Calculated properties

We ran hybrid DFT (HSE06) on an N vacancy near the interface of SiO₂ deposited on the polar faces of GaN (3.2 Å deep in GaN from interface 2, the N-polar (0001̄) face of GaN in contact with SiO₂, 4-fold Ga coordinated) (remark: one site in one model) and found that its spin-only total magnetic moment of the supercell, charge state -1 is 0.00 Bohr magnetons and its closest Ga–Ga distance across the vacancy at charge -1 is 2.72 Å.

We ran hybrid DFT (HSE06) on interstitial Si near the interface of SiO2 on Si(001) (model 3) (5.4 Å into the Si from interface 1, bonded to 4 Si at charge +2, bonded to 4 Si at charge -1) (remark: one site in one model; the defect moves or rebonds away from this site) and found that its spin-only total magnetic moment of the supercell, charge state -1 is 1 Bohr magnetons, its shortest bond distance from the Si atom, to a neighboring Si, charge state -1 is 2.292 Å, its IAO charge of the Si atom, charge state -1 is -0.16 e and its Hirshfeld spin moment of the Si atom carrying the most spin, charge state -1 is 0.18 Bohr magnetons.

We ran hybrid DFT (HSE06) on O_i near the amorphous SiO₂/amorphous InGaZnO₄ interface, model 2 (amorphous SiO₂ layer, 1.9 Å away from interface 2, bonded to 1 oxygen when the charge is +1, and to 1 indium and 1 silicon when it is -2) (remark: one site in one model) and found that its spin-only total magnetic moment of the supercell, charge state +1 is 1 Bohr magnetons, its shortest bond distance from the O atom, to a neighboring O, charge state +1 is 1.315 Å, its IAO charge of the O atom, charge state +1 is -0.14 e and its Hirshfeld spin moment of the O atom carrying the most spin, charge state +1 is 0.69 Bohr magnetons.

We ran hybrid DFT (HSE06) on a V_O–Cl complex near the m-HfO₂(001)/a-SiO₂ interface (within monoclinic HfO₂, 0.2 Å away from interface no. 1) (remark: one site in one model; the defect moves or rebonds away from this site; its depth differs with its charge) and found that its spin-only total magnetic moment of the supercell, charge state -1 is 0.00 Bohr magnetons, its d_min of the Cl atom (bond to Si, q = -1) is 2.094 Å and its IAO charge of the Cl atom, charge state -1 is -0.20 e.

When carbon at an interstitial site near the interface of nitrided SiO₂ with the polar basal faces of 4H-SiC (5.5 Å into the amorphous SiO2 from interface 1, the Si face, (0001), of 4H-SiC against nitrided SiO2, bonded to 1 O + 1 Si at charge +2, bonded to 1 O + 2 Si at charge -1) is calculated with hybrid DFT (HSE06) (remark: one site in one model), the spin-only total magnetic moment of the supercell, charge state +2 is 0.00 Bohr magnetons, the d_min of the C atom (bond to O, q = +2) is 1.112 Å and the IAO charge of the C atom, charge state +2 is 0.34 e.

When a V_O–Al complex (2 Al in place of 2 Hf adjacent to the vacancy) near the HfO₂/In₂O₃ interface (both amorphous) (2.0 Å into the a-HfO₂ from interface 1) is calculated with hybrid DFT (HSE06) (remark: one site in one model), the spin-only total magnetic moment of the supercell, charge state 0 is 0.00 Bohr magnetons.

When single Ar atom on free-standing 1H-MoSe₂ (monolayer), O_Se substitutional defect on the upper face (at the saddle point for passage through the sheet) is calculated with rev-vdW-DF2 on r²SCAN+rVV10 geometries (remark: bonds of the sheet break open; new bonds form within the sheet), the total magnetic moment μ_tot (spin contribution) is 2 Bohr magnetons.

We ran hybrid DFT (HSE06) on V_O–N complex near the a-La₂O₃/a-HfO₂ interface (0.5 Å into the a-HfO₂ from interface 1) (remark: one site in one model) and found that its spin-only total magnetic moment of the supercell, charge state +2 is 1 Bohr magnetons, its d_min of the N atom (bond to O, q = +2) is 1.359 Å, its IAO charge of the N atom, charge state +2 is -0.31 e and its Hirshfeld spin moment of the N atom carrying the most spin, charge state +2 is 0.57 Bohr magnetons.

When a Se vacancy with added 2 F near the interface of amorphous Al2O3 on monolayer WSe2 (1.6 Å from interface 1 in monolayer WSe₂) is calculated with HSE06+D3(BJ) (remark: one site in one model; the passivant doesn't stay bonded at the defect), the spin-only total magnetic moment of the supercell, charge state -2 is 0.00 Bohr magnetons.

When a near-interface V_O–N defect in the Al₂O₃/GaN(0001) stack (1.1 Å into amorphous Al₂O₃ from interface 2 (N face, (0001̄), of GaN)) is calculated with hybrid DFT (HSE06) (remark: one site in one model), the spin-only total magnetic moment of the supercell, charge state 0 is 1 Bohr magnetons, the d_min of the N atom (bond to Al, q = 0) is 1.848 Å, the IAO charge of the N atom, charge state 0 is -0.75 e and the Hirshfeld spin moment of the N atom carrying the most spin, charge state 0 is 0.72 Bohr magnetons.

When a Si vacancy near the interface of Al2O3 on Si(001) (4.6 Å into the Si from interface 1, the upper (001) face of Si against Al2O3, at a site bonded to 4 Si) is calculated with hybrid DFT (HSE06) (remark: one site in one model; the defect moves or rebonds away from this site), the spin-only total magnetic moment of the supercell, charge state -2 is 0.00 Bohr magnetons and the closest Si–Si distance across the vacancy at charge -2 is 2.36 Å.

When a Ga vacancy with added 3 H near the interface of amorphous Al2O3 on amorphous InGaZnO4 (2.2 Å into the amorphous InGaZnO4 from interface 1) is calculated with hybrid DFT (HSE06) (remark: one site in one model), the spin-only total magnetic moment of the supercell, charge state +2 is 0.00 Bohr magnetons.